Simulation summary

As1 Cu3 O4 (No. 121) by HSE06+D3 → ΔH_f -0.69 eV atom⁻¹
CsZnP (P63/mmc) by r2SCAN → ΔH_f -0.53 eV atom⁻¹
Ba1 O6 Sn1 Ta1 Tl1 (No. 216) by HSE06 → ΔH_f -2.25 eV atom⁻¹
Mg4Al6OS12 (I-43m) by r2SCAN → ΔH_f -1.37 eV atom⁻¹
Au6 Ta8 W7 (No. 139) by r2SCAN → ΔH_f -0.12 eV atom⁻¹
Cd1 Mg1 Se2 (No. 115) by r2SCAN+rVV10 → ΔH_f -1.09 eV atom⁻¹
Ru3RhSi4 (Im-3m) by r2SCAN → ΔH_f -0.59 eV atom⁻¹
Au1 Cu1 Ge1 Rh2 Zn2 (No. 107) by r2SCAN → ΔH_f -0.33 eV atom⁻¹
Ba2 Ca1 Fe4 La1 O10 (No. 47) by r2SCAN+U → ΔH_f -2.49 eV atom⁻¹
F6 Ti1 Tl2 (No. 164) by r2SCAN+U+rVV10 → ΔH_f -2.97 eV atom⁻¹
Al2 Dy1 La1 O6 (No. 155) by r2SCAN → ΔH_f -3.61 eV atom⁻¹
PdTiCl6 (I4122) by r2SCAN+U → ΔH_f -1.29 eV atom⁻¹
C5 Mo2 Nb4 (No. 12) by r2SCAN → ΔH_f -0.44 eV atom⁻¹
Ge1 Si1 Ti1 (No. 63) by r2SCAN → ΔH_f -0.45 eV atom⁻¹
Co3 Cr1 Hf2 (No. 166) by r2SCAN → ΔH_f -0.17 eV atom⁻¹
MnCoNiGe (P21/m) by r2SCAN → ΔH_f -0.26 eV atom⁻¹